DFT results

Within RPBE, the Σ = 5 (310) symmetric tilt boundary about [001] in fcc copper decorated with substitutional tantalum (0 K tensile test normal to the GB at fixed cross section, one Ta solute per 0.20 nm² of GB, bicrystal model with 40 sites, 3.6 Å smallest width and 12 Å GB spacing, elongation relative to the clean bicrystal, tension positive) is found to have a normal stress σ_n (ε = 18%) of 16.0 GPa, a normal stress σ_n (ε = 21%) of 16.7 GPa and a normal stress σ_n (ε = 22.5%) of 16.9 GPa.